Calculated properties

Q: What does PBEsol+DMFT give for Ti2AlC MAX phase (space group P63/mmc) (+4.5% biaxial strain in the (10-10) plane, other dimensions held)?
A: The largest paramagnetic-state d-shell local moment at long times is 0.069 μ_B, the max. instantaneous d moment is 1.553 μ_B and the effective mass enhancement is 1.114.

Task: estimate the PBEsol+DMFT result for ZnOsPd6 (space group P4/mmm).
Answer: largest paramagnetic-state d-shell local moment at long times 0.042 μ_B, max. instantaneous d moment 0.774 μ_B and effective mass enhancement 1.035

Q: What does PBEsol+DMFT give for Co1 Fe1 Ti1 V1 (space group F$\bar{4}$3m) (remark: doubtful: differences from other cells or methods may come from unequal k-meshes, smearings or other settings)?
A: The largest paramagnetic-state d-shell local moment at long times is 0.714 μ_B, the max. instantaneous d moment is 1.962 μ_B and the effective mass enhancement is 1.990.

Task: estimate the PBEsol+DMFT result for Mg2NiGaO6 (space group R3) (+1% biaxial strain in the (0001) plane, other dimensions held).
Answer: largest paramagnetic-state d-shell local moment at long times 0.078 μ_B, max. instantaneous d moment 1.210 μ_B and effective mass enhancement 1.049

Q: What does PBEsol+DMFT give for Co2 P2 Ti1 (space group I4/mmm)?
A: The largest paramagnetic-state d-shell local moment at long times is 0.225 μ_B, the max. instantaneous d moment is 1.637 μ_B and the effective mass enhancement is 1.399.

Task: estimate the PBEsol+DMFT result for Ti6Tl2O (space group Fm-3m).
Answer: largest paramagnetic-state d-shell local moment at long times 0.245 μ_B and max. instantaneous d moment 1.675 μ_B

Q: What does PBEsol+DMFT give for Co1 Hf3 S1 Se1 Ti3 (space group P$\bar{6}$) (+0.8% biaxial strain in the (0001) plane)?
A: The largest paramagnetic-state d-shell local moment at long times is 0.143 μ_B, the max. instantaneous d moment is 1.615 μ_B and the effective mass enhancement is 1.148.

Task: estimate the PBEsol+DMFT result for Co2 P2 Zr1 (space group I4/mmm).
Answer: largest paramagnetic-state d-shell local moment at long times 0.265 μ_B, max. instantaneous d moment 1.342 μ_B and effective mass enhancement 1.456

Q: What does PBEsol+DMFT give for Co2 Fe9 Ni1 (space group P4/mmm)?
A: The largest paramagnetic-state d-shell local moment at long times is 2.038 μ_B and the max. instantaneous d moment is 2.465 μ_B.

Task: estimate the PBEsol+DMFT result for Co2 Ta1 (space group I4/mmm).
Answer: largest paramagnetic-state d-shell local moment at long times 0.800 μ_B, max. instantaneous d moment 1.572 μ_B and effective mass enhancement 2.518

Task: estimate the PBEsol+DMFT result for Pd1 Se2 Sn6 (space group P$\bar{6}$2m).
Answer: largest paramagnetic-state d-shell local moment at long times 0.000 μ_B, max. instantaneous d moment 0.729 μ_B and effective mass enhancement 1.002

Task: estimate the PBEsol+DMFT result for Br6 Mn1 Sr2 (space group R$\bar{3}$).
Answer: largest paramagnetic-state d-shell local moment at long times 4.873 μ_B and max. instantaneous d moment 4.885 μ_B

Task: estimate the PBEsol+DMFT result for Co3 Mn3 Ni1 (space group I4mm) (remark: not the ground state).
Answer: largest paramagnetic-state d-shell local moment at long times 0.979 μ_B, max. instantaneous d moment 2.262 μ_B and effective mass enhancement 1.819

Task: estimate the PBEsol+DMFT result for Mn3Co4Ge (space group Cmmm).
Answer: largest paramagnetic-state d-shell local moment at long times 3.398 μ_B and max. instantaneous d moment 3.587 μ_B

Task: estimate the PBEsol+DMFT result for Cl6 K1 Ni1 Rh1 (space group P$\bar{3}$1c).
Answer: largest paramagnetic-state d-shell local moment at long times 1.861 μ_B and max. instantaneous d moment 1.900 μ_B

Q: What does PBEsol+DMFT give for CaFeSn (space group P4/nmm)?
A: The largest paramagnetic-state d-shell local moment at long times is 2.074 μ_B and the max. instantaneous d moment is 2.450 μ_B.

Q: What does PBEsol+DMFT give for Ni7Sn (space group Fm-3m) (at 3 GPa)?
A: The largest paramagnetic-state d-shell local moment at long times is 0.293 μ_B, the max. instantaneous d moment is 1.050 μ_B and the effective mass enhancement is 2.008.

Q: What does PBEsol+DMFT give for Cr1 F5 Mg1 (space group C2/c) (on the lattice of MnCrF5)?
A: The largest paramagnetic-state d-shell local moment at long times is 2.946 μ_B and the max. instantaneous d moment is 3.023 μ_B.

Q: What does PBEsol+DMFT give for FeRh2In (space group P4/mmm)?
A: The largest paramagnetic-state d-shell local moment at long times is 2.979 μ_B and the max. instantaneous d moment is 3.109 μ_B.

Task: estimate the PBEsol+DMFT result for Cu1 Na2 S4 Sb1 (space group Amm2) (+3% biaxial strain in the (001) plane).
Answer: largest paramagnetic-state d-shell local moment at long times 0.057 μ_B, max. instantaneous d moment 0.398 μ_B and effective mass enhancement 1.015

Q: What does PBEsol+DMFT give for P2 Ru2 Sc1 (space group I4/mmm)?
A: The largest paramagnetic-state d-shell local moment at long times is 0.020 μ_B, the max. instantaneous d moment is 1.427 μ_B and the effective mass enhancement is 1.065.

Q: What does PBEsol+DMFT give for Fe2 Sn1 Ti1 (space group P4/mmm)?
A: The largest paramagnetic-state d-shell local moment at long times is 0.154 μ_B, the max. instantaneous d moment is 1.696 μ_B and the effective mass enhancement is 1.512.

Q: What does PBEsol+DMFT give for Co1 Ni12 Sn3 (space group P4/mmm)?
A: The largest paramagnetic-state d-shell local moment at long times is 1.517 μ_B and the max. instantaneous d moment is 1.834 μ_B.

Q: What does PBEsol+DMFT give for S5 Te3 V2 W2 (space group Pm) (-2.25% biaxial strain in the (100) plane)?
A: The largest paramagnetic-state d-shell local moment at long times is 0.401 μ_B, the max. instantaneous d moment is 1.877 μ_B and the effective mass enhancement is 1.246.